Computed values

At the DFT (r2SCAN) level, an In atom (neighbours O at 2.10, 2.11, 2.12, 2.17 and 2.27 Å; nearest metal Ga at 2.85 Å; 2.8 Å from the defect) at interstitial H (charge +1; as a hydroxyl; nearest metals Zn at 2.4 Å, In at 2.6 Å, In at 2.7 Å, In at 2.8 Å and In at 3.4 Å) in amorphous In-Ga-Zn oxide (In:Ga:Zn = 3:1:1) (remark: such values missed their lab check, which had only other elements; a learned potential made the glass) shows a ¹¹⁵In NMR quadrupolar coupling parameter C_Q of 383 MHz and a quadrupolar asymmetry parameter η_Q of 0.20.